Computed values

crystal; method; calculated smallest direct gap [eV]; experiment
8H-silicon carbide; DD-r2SCANH; 4.177; SiC (3C, F-43m): smallest direct gap 6.0 eV (298 K)